Computed values

ZrTi2TaGe2 [No. 99] was studied in HISS, where its calculated E_gap equals 0.00 eV.